First-principles data

Calculations on BaTiO₃ perovskite ((001) epilayer on LaNiO₃ with no strain relaxation, P4mm structure, pseudocubic coordinates with a ≤ b) with r2SCAN+rVV10 (remark: not checked against measurements; the cell is polar, so this may be a frozen ferroelectric's response) yield a P_ion (formal charges) of 47.4 μC cm⁻².
Calculations on anatase TiO₂ co-doped with 1 In on Ti and 1 Cl on O sites per 16 formula units (minimum-energy configuration among those sampled, fully optimized, Pm symmetry, axes as in undistorted anatase, ordered a ≤ b) with DFT-PBEsol (remark: not checked against measurements; the cell is polar, so this may be a frozen ferroelectric's response; includes local shifts around the defects) yield a P_ion (formal charges) of 6.0 μC cm⁻².
Calculations on CaTiO₃ in the perovskite structure with 1 Na and 1 Ta substituting for Ca and Ti, respectively, per 8 f.u. (SQS, no configurational averaging, zero stress, space group: P1, pseudocubic axes: a ≤ b ≤ c) with DFT-PBEsol (remark: not checked against measurements; the perovskite cell's tilts and polarity may come from its cation order; the cell is polar, so this may be a frozen ferroelectric's response; includes local shifts around the defects) yield a P_ion (formal charges) of 12.2 μC cm⁻².
With DFT-PBEsol, we obtain for perovskite CaTiO3 with 1 Ce for Ti in 8 formula units (stress-free, space group P1, pseudocubic axes a ≤ b ≤ c) (remark: not checked against measurements; the cell is polar, so this may be a frozen ferroelectric's response; includes local shifts around the defects) a P_ion (formal charges) of 14.2 μC cm⁻².
With DFT (LDA), we obtain for perovskite SrTiO3 with 1 Ba for Sr and 1 Zr for Ti in 8 formula units (one quasi-random cell, stress-free, space group R3, pseudocubic axes a ≤ b ≤ c) (remark: not checked against measurements; the cell is polar, so this may be a frozen ferroelectric's response; omits the quantum motion that keeps real SrTiO3 non-polar; includes local shifts around the defects) a P_ion (formal charges) of 14.9 μC cm⁻².
Calculations on perovskite PbTiO3 with 4 Zr for Ti in 8 formula units (one quasi-random cell, stress-free, space group Cc, pseudocubic axes a ≤ b ≤ c) with DFT (LDA) (remark: not checked against measurements; the cell is polar, so this may be a frozen ferroelectric's response; includes local shifts around the defects) yield a P_ion (formal charges) of 43.4 μC cm⁻².
Calculations on perovskite BaZrO₃ with 2 Y substituting for Ba and 1 Ba vacancy per 8 formula units (lowest-energy supercell configuration found, free of stress, orthorhombic Pmm2, pseudocubic cell edges a ≤ b ≤ c) with r2SCAN+rVV10 (remark: not checked against measurements; the cell is polar, so this may be a frozen ferroelectric's response; includes local shifts around the defects) yield a P_ion (formal charges) of 18.8 μC cm⁻².
With DFT (LDA), we obtain for TiO₂ (anatase, 16 f.u. cell, 1 S in place of O) (stress-free, space group Pm, the ideal anatase cell's axes a ≤ b) (remark: not checked against measurements; functionals give different space groups; the cell is polar, so this may be a frozen ferroelectric's response; includes local shifts around the defects) a P_ion (formal charges) of 8.0 μC cm⁻².
Calculations on yttrium- and tungsten-doped TiO₂ anatase (2 Y and 1 W in place of titanium in 16 formula units) (most stable arrangement identified, P1 cell fully relaxed at 0 GPa, ideal anatase axis convention with a ≤ b) with DFT (LDA) (remark: not checked against measurements; the cell is polar, so this may be a frozen ferroelectric's response; includes local shifts around the defects) yield a P_ion (formal charges) of 6.0 μC cm⁻².
Calculations on perovskite BaTiO₃ where K substitutes for 2 Ba and Nb substitutes for 2 Ti, per 8 formula units (single SQS, zero stress, space group Cm, pseudocubic a ≤ b ≤ c) with DFT-PBEsol (remark: not checked against measurements; the cell is polar, so this may be a frozen ferroelectric's response; includes local shifts around the defects) yield a P_ion (formal charges) of 19.7 μC cm⁻².
Calculations on CaTiO₃ in the perovskite structure with 2 Na and 2 Nb substituting for Ca and Ti, respectively, per 8 f.u. (SQS, no configurational averaging, zero stress, space group: P1, pseudocubic axes: a ≤ b ≤ c) with DFT (LDA) (remark: not checked against measurements; the perovskite cell's tilts and polarity may come from its cation order; the cell is polar, so this may be a frozen ferroelectric's response; includes local shifts around the defects) yield a P_ion (formal charges) of 14.7 μC cm⁻².